compound; case; theory; remark; outward E_kin of Al2F6 after escape (estimate for 14.5 eV recoil) [eV]; outward E_kin of Al2F6 after escape (estimate for 19.73 eV recoil) [eV]; outward E_kin of Al2F6 after escape (estimate for 20.82 eV recoil) [eV]
fluorinated α-Al2O3(0001), with 15.3 bridging F per nm², then modified (O replaced by 2 F: 0.7 per nm²); recoil ejection of AlF from the surface, outward normal kick, whole AlF moiety with shared ligands, anchored by 2 Al-O, 3 Al-F and 1 F-Al bonds, Al 3.50 Å below the highest atom, 1.37 nm² cell, 0 K; r2SCAN molecular dynamics; not checked against measurements; 0.32; 1.78; 2.01